Compound; Symmetry; Case; Functional; Remark; Result
iron nickel germanide Fe₄Ni₁₅Ge; #8; (001) surface plane; RPBE; on the first side of (001), C next to Ni, O to Fe and Ni; E_a(CO₂(g) dissociative adsorption, RPBE) 0.69 eV
ytterbium nickel rhodium arsenide YbNiRhAs₂; #129; (112) surface plane; RPBE; on (112), nearest to Ni and Rh; "E_a(CO₂(g) dissociative adsorption, RPBE) 0.71 eV; DFT-RPBE CO₂ dissociation barrier relative to the adsorbed molecule 1.14 eV; transition-state energy E_TS for dissociative adsorption of CO₂ with the RPBE functional 0.71 eV; RPBE dissociative adsorption energy of CO₂ (adjacent fragments) 0.16 eV"
Pd₇PtIn₂Al₂ intermetallic; #6; (210) surface plane; RPBE; on the Pd3PtAl2 side of (210), C next to Pt, O to Al and Pd; "E_a(CO₂(g) dissociative adsorption, RPBE) 0.80 eV; transition-state energy E_TS for dissociative adsorption of CO₂ with the RPBE functional 0.80 eV"
scandium palladium silicide ScPd₅Si; #123; (112) surface plane; RPBE; on (112), nearest to Pd and Sc; "E_a(CO₂(g) dissociative adsorption, RPBE) 0.61 eV; DFT-RPBE CO₂ dissociation barrier relative to the adsorbed molecule 0.85 eV; transition-state energy E_TS for dissociative adsorption of CO₂ with the RPBE functional 0.61 eV; RPBE dissociative adsorption energy of CO₂ (adjacent fragments) -0.33 eV"